Computed values

[PET-OMAD-S (machine-learned potential)] As2Te3, sheet: mean in-plane Young's modulus of the sheet = 27.24 N/m
[PBE] Pb2HfTiO6 (P4mm): lowest optical phonon at the zone centre (negative if imaginary) = -62.77 cm⁻¹, mean electronic relative permittivity = 6.448, long-wavelength refractive index (mean over directions) = 2.539, birefringence (extraordinary less ordinary index) = -0.095